Within r2SCAN+rVV10, an unsupported (100) nanosheet comprising 7 cationic layers of antipolar Pbca-HfO2 (bare slab, Miller indices for a 10.0 × 5.2 × 5.0 Å cell) (remark: not checked against measurements) is found to have a spacing between cation layers 1 and 2 (counted from the face with the higher vacuum level) of 2.247 Å, a spacing between cation layers 2 and 3 (counted from the face with the higher vacuum level) of 2.692 Å, a spacing between cation layers 3 and 4 (counted from the face with the higher vacuum level) of 2.297 Å, a spacing between cation layers 4 and 5 (counted from the face with the higher vacuum level) of 2.688 Å, a spacing between cation layers 5 and 6 (counted from the face with the higher vacuum level) of 2.276 Å and a spacing between cation layers 6 and 7 (counted from the face with the higher vacuum level) of 2.824 Å.